Calculated properties

r2SCAN meta-GGA run on HfAuZn [P63/mmc] finished: average volume per atom = 17.9 A^3/atom
r2SCAN+U run on K3La2CeO6 [C2/m] finished: average volume per atom = 18.4 A^3/atom
r2SCAN+rVV10 run on La2CoGaBi [P4/mmm] finished: average volume per atom = 25.7 A^3/atom
r2SCAN+rVV10 run on CeAgTeS [R-3m] finished: average volume per atom = 27.1 A^3/atom
r2SCAN+rVV10 run on CsCeTeS [P-6m2] finished: average volume per atom = 36.2 A^3/atom
r2SCAN meta-GGA run on Ni2Ir [Cm] finished: average volume per atom = 12.1 A^3/atom
r2SCAN meta-GGA run on YRh3O6 [Cmmm] finished: average volume per atom = 11.6 A^3/atom
r2SCAN+U run on alluaudite Na2MnFe2(PO4)3 finished: average volume per atom = 11.1 A^3/atom